Simulation summary

compound	symmetry	method	result
Fe3Co4Al	P4/mmm, tetragonal	r²SCAN	density 7.83 g/cm³; energy above competing phases -3 meV/atom; cohesive energy 4.86 eV/atom; states at Fermi level 0.18 per eV per atom
PuNi3-type YNi3	-	r²SCAN, from the optical spectrum	plasma energy of the free electrons 2.82 eV